Simulation summary

Calculations on monoclinic Sb6S4Se2Te3 [Cm] with GW (G₀W₀@r2SCAN) yield a calculated smallest direct gap of 0.588 eV.

Calculations on the (100) surface of Mg2Zn3S4Se [I-4m2] (5.8 Å film) with r2SCAN+D3(BJ) yield a calculated smallest direct gap of 2.741 eV.

Calculations on a (11-20)-oriented surface of rhombohedral InCdSbS [R3m] (11.0 Å film) with PBEsol yield a calculated smallest direct gap of 0.831 eV.

With HSE06, we obtain for orthorhombic TaMg2N3 [Cmc21] a calculated smallest direct gap of 4.391 eV.

With r2SCAN, we obtain for Rb2PdH2 [I4/mmm] a calculated smallest direct gap of 1.531 eV.

With HSE12, we obtain for a (1 1 0)-oriented surface of monoclinic Bi2Ge2O7 [C2/m] (17.0 Å film) a calculated smallest direct gap of 3.791 eV.

Calculations on a (1 0 0)-oriented surface of tetragonal GaIn2AsSb2 [I-4m2] (6.6 Å film) with r2SCAN yield a calculated smallest direct gap of 0.663 eV.

With PBEsol, we obtain for a (11-20)-oriented surface of trigonal CdTlAsBr6 [P312] (3.5 Å film) a calculated smallest direct gap of 2.189 eV.